Computed values

N(CH$_3$)$_2$ transfer from adsorbed AlH$_2$(N(CH$_3$)$_2$) to the Al-terminated RuAl(100) surface (leaving adsorbed AlH$_2$) was studied in optB88-vdW//rev-vdW-DF2 (remark: the same calculation in rev-vdW-DF2 missed its lab check), where its intrinsic activation energy of the surface step, from the adsorbed reactant equals 1.11 eV and its saddle-point energy with respect to the gaseous reactant equals -1.61 eV.
Selenium on a ruthenium site at a coherent twin boundary (CTB) on (111) in Ru (space group Fm-3m) was studied in RPBE on r2SCAN geometries (remark: not checked against measurements; the reference site may not be converged), where its ΔE$_{seg}$ (site adjacent to the fault plane, nearest position, negative = segregation favored) equals 0.286 eV and its ΔE$_{seg}$ (most favorable site near the fault, negative = segregation favored) equals -0.011 eV.
thermal ALD of CoSi2 on Si-terminated CoSi2(111) from Co(CO)3(NO), then SiH3CH3 (doses: 10 Pa for 2 s then 100 Pa for 10 s, with 5 s purges) was studied in a mean-field microkinetic model on r2SCAN+rVV10//rev-vdW-DF2 (worse than guessing on published processes) (remark: this model missed its lab check; the model has no sink for the precursor's carbon, so any that stays limits growth; saturation is unsure, as dense layers rebuild the surface; no growth of CoSi2, with solid Si3N4 favoured; that may be false, as this functional puts deposition too far uphill), where its net areal density of Co atoms added per cycle at 100 °C equals 0.00 atoms/nm² and its net areal density of Si atoms added per cycle at 100 °C equals 0.00 atoms/nm².
Within r2SCAN meta-GGA, Sn at the Σ19 symmetric tilt grain boundary of bcc Mo with boundary plane (116) and tilt axis [1-10] (optimal segregation site, A = 0.61 nm² per solute atom) is found to have a r$_{min}$(Sn–Mo) measured from the solute of 2.73 Å, a net Bader charge of the Sn solute of -0.11 e and a Voronoi atomic volume of segregated Sn of 20.8 Å^3.
An O atom (bonded to 1 In and 2 Ga at 1.84 to 2.14 Å) (the higher in coupling of 2 such) in amorphous InGaZnO_x (In/Ga/Zn molar ratio 1/3/2) (non-defective cell, melt-quench realization 5) was studied in r2SCAN with semicore states (remark: such values missed their lab check; a learned potential made the glass), where its ¹⁷O quadrupolar coupling constant C_Q equals 6.26 MHz.
Within r2SCAN+rVV10, antipolar orthorhombic (Pbca) ZrO2 with Lu on 3.12% of the cation sites and Nb on 3.12% of the cation sites (stress-free, one quasi-random Zr30LuNbO64 cell) (remark: not checked against measurements) is found to have an energy relative to the polar o-phase (Pca2_1) of -14.1 meV per formula unit.
One impact of a neutral 15 eV Ar atom on (2×1)-reconstructed silicon (100) surface with one bromine atom bonded to each dimer atom (incident along the normal, aimed at a point 0.1 Å from the highest atom, which is Br, on a line that passes 0.10 Å from Br 2.1 Å above the top and 0.70 Å from Si at the top, slab at 0 K, depths below the host's highest atom, negative above it) was studied in r2SCAN molecular dynamics (remark: one trajectory, not a mean), where its instantaneous separation r between the projectile and its nearest neighbour at 66 fs equals 3.91 Å.
The band of the rock of NH2 bonded to Si (2 modes per cell) at the reacting site before the step N-H* + SiMe3Cl → N-SiMe2Cl* + CH4 on β-Si3N4(0001) with 6.0 NH2 and 6.0 NH per nm² (1.5 nm² cell) was studied in HSE06-D3(BJ) (remark: not checked against measurements; less sure, as it couples to atoms that were held), where its infrared intensity per cell for polarization perpendicular to the surface equals 4.5 km/mol.
An O atom (bonded to 1 Ga and 3 Zn; 2.85 Å from the defect) at an O vacancy (charge +2; the missing O was bonded to 3 In and 1 Ga; nearest metals In at 2.2 Å, Ga at 2.4 Å, In at 2.4 Å, In at 2.6 Å and Ga at 3.4 Å) in InGaZnO$_4$ with an amorphous structure was studied in r2SCAN meta-GGA (remark: not checked against measurements; a learned potential made the glass; without the cell's charged background, about 0.2 eV higher per unit of positive charge; with the core hole its sign may differ), where its initial-state contribution to the O 1s binding energy shift from the average over O atoms in the defect-free film equals 0.45 eV and its initial-state O 1s core-level binding energy shift relative to the same atom in the defect-free structure equals -0.01 eV.
Within r2SCAN+rVV10, tetragonal (P42/nmc) ZrO2 with Gd on 6.25% of the cation sites and compensating vacancies on 1.56% of the O sites (clamped to the polar phase's (001) plane at -3% biaxial strain, in its own lowest orientation, one quasi-random Zr30Gd2O63 cell) is found to have a density ρ of 6.371 g/cm³ and an effective phonon frequency of the polar modes of 255 1/cm.
Within LAK on r2SCAN geometries, a Zn atom (neighbours O at 1.91, 1.92 and 2.01 Å; nearest metal Zn at 3.01 Å; 2.0 Å from the defect) at an O vacancy (charge +1; the missing O was bonded to 1 In and 3 Zn; nearest metals Zn at 1.8 Å, Zn at 2.0 Å, Zn at 2.4 Å, In at 2.6 Å and Zn at 3.1 Å) in amorphous indium zinc oxide with an atomic In:Zn ratio of 1:3 (remark: a learned potential made the glass; it may ionize in a larger cell; this form is never the stable one in HSE06) is found to have an atomic s spin population ρ$_s$ in the PAW sphere of 0.030 electrons, a spin-up minus spin-down p occupancy of the atom's PAW sphere of 0.037 electrons and an atomic d spin population ρ$_d$ within the PAW radius of 0.009 electrons.
Within r2SCAN+rVV10, tetragonal (P42/nmc) ZrO2 with Sc on 6.25% of the cation sites and F on 3.12% of the anion sites (stress-free, one quasi-random Zr30Sc2O62F2 cell) (remark: not checked against measurements) is found to have a shortest lattice parameter of the pseudocubic cell of 5.083 Å, an intermediate axis length of the pseudocubic unit cell of 5.083 Å and a longest pseudocubic lattice parameter of 5.200 Å.
Within ωB97M-V/SMD//B3LYP-D4, the aqueous cleavage of the Sn-O bond of Sn(CH3)(OH)2-OSn(OH)2CH3 (a cluster model of a tin-oxo resist) by HF2⁻ with NH4⁺ (microsolvated by 3 additional H2O, c(preassociated etchant) = 1 mol/L, entering ligand first adds to the metal center) (remark: this method missed its lab check; the metal has fewer neighbors than in many solids, so may react far more easily than its film; the metal may hold too few waters; ωB97M-V's barriers on metals are below measured ones; forms with a further bridge, which can be much lower, were left out) is found to have a ΔG‡(25 °C, largest rise from reactants or any earlier minimum) of 40.5 kJ mol⁻¹ and a log10 k (Eyring, per bond, k in s⁻¹, 25 °C, 1 M preassociated etchant) of 5.7.
Within ωB97M-V//ωB97X-D3(BJ), [Ta(OH)]⁺ → [OH]⁺ + Ta (gas phase) (remark: not checked against measurements; includes a large, rough spin-orbit shift; a ground state's spin is unsure; an atom's spin-orbit lowering may be too small) is found to have a ΔE$_{diss}$(0 K) of 10.70 eV.
substitutional N on the O site in amorphous In-Zn-O (In:Zn = 1:2) was studied in HISS (remark: a learned potential made the glass; not checked against measurements, and a related check on crystals missed; a single hole may be bound too weakly), where its standard deviation over sites of the effective correlation energy U equals 0.71 eV.
Within HSE06 hybrid DFT, oxygen vacancy with incorporated sulfur near the interface between amorphous HfO$_2$ and the amorphous InGa$_3$Zn$_2$O$_8$ beneath it (d$_{int}$ = 0.7 Å (in a-InGa$_3$Zn$_2$O$_8$, from interface #1)) (remark: one site in one model) is found to have a net spin polarization N↑ − N↓ in charge state +4 of 0.00 μB, a shortest bond length of the S atom, to O, charge state +4 of 1.561 Å and an IAO partial charge on S (charge state +4) of 0.86 e.
the MoO$_2$Br$_2$* + Si* -> MoO$_2$Br* + SiBr* step on the Si-terminated Mo$_3$Si(110) slab was studied in optB88-vdW//rev-vdW-DF2 (remark: the same calculation in rev-vdW-DF2 missed its lab check; the saddle has no imaginary mode on a rigid slab; the barrier may be too low, as DFT didn't follow the whole path), where its activation energy E$_a$ (reference: reactants adsorbed separately) equals 1.01 eV.
an antiparallel bilayer of GaS in AbbA BaaB stacking (sites labeled bottom to top, uppercase for anions and lowercase for cations) was studied in r2SCAN+rVV10, where its van der Waals gap (distance between facing atomic planes) equals 3.202 Å, its rigid-layer shear (C) mode frequency equals 15.9 1/cm and its ω$_{LBM}$ (rigid layers) equals 31.1 1/cm.
F$_{\mathrm{As}}$ in zincblende GaAs (space group F-43m) was studied in DD-RSH-CAM (remark: a further charge may be stable), where its highest stable charge state equals 2 e and its lowest thermodynamically stable charge state equals 0.00 e.
Si-terminated hexagonal MoSi$_2$(10-11) with adsorbed CHNH was studied in optB88-vdW//rev-vdW-DF2 (remark: the same calculation in rev-vdW-DF2 missed its lab check), where its formation energy E$_f$ with respect to gaseous CH$_4$, NH$_3$ and H$_2$ equals 0.61 eV.
An unsupported 0.68-nm-thick nanosheet with (110) faces, made of Ir (space group Fm-3m) (at 300 K, for charge transport in the [001] direction in a slab of 5 atomic planes) was studied in PBEsol + non-self-consistent spin-orbit coupling on rescaled r2SCAN geometries (remark: not checked against measurements; functionals differ widely on its moments), where its ballistic conductance per unit width equals 9.41 G₀/nm, its Sharvin conductance per unit area equals 1.08 ×10¹⁵ S/m², its area-normalized ballistic conductance relative to bulk equals 0.552 and its ratio of electrical conductivity to that of the bulk for a common constant relaxation time equals 0.259.
Within DD-r2SCAN, C$_{\mathrm{N}}$-Ge$_{\mathrm{Al}}$ in wurtzite AlN (minimum-energy configuration at every charge state) (remark: not checked against measurements) is found to have a lowest principal value of the defect elastic dipole, q = -2, Fermi energy at the valence-band maximum (expansion positive) of 8.8 eV, an elastic dipole P$_{mid}$ (intermediate eigenvalue, positive for outward expansion of the crystal), charge -2, E$_F$ = VBM of 21.5 eV and an elastic dipole tensor, max. principal value (q = -2, E$_F$ at VBM, > 0 for expansion) of 21.8 eV.
An ordered monolayer of the silanetriol C6H8O3Si (O-H* + R-Si(OH)3 → O-Si(OH)2R* + H2O, R = phenyl) on α-cristobalite SiO$_2$(101) with 4.9 Q³ silanols per nm² (4.9 molecules/nm², 2 per cell) was studied in optB88-vdW on rev-vdW-DF2 geometries (remark: not checked against measurements; the silanes aren't cross-linked; includes a rearrangement of the surface), where its grafting energy per molecule from the vapour onto the ungrafted surface (favourable when negative) equals -1.11 eV.
Within HSE06 hybrid DFT, Cu$_{\mathrm{Ga}}$ in α-GaN (total spin moment of 2 μB in the 0 charge state and 1 μB in the -1 charge state) (remark: such energies were too low in their lab check) is found to have a vertical emission energy for radiative electron capture at charge state 0 of 1.77 eV, a vertical photoionisation energy for electron release from charge state -1 of 2.63 eV, a vertical optical emission energy, defect to valence band, charge -1 before capture of 0.59 eV and a Franck-Condon photoionization energy for hole release from charge 0 of 1.45 eV.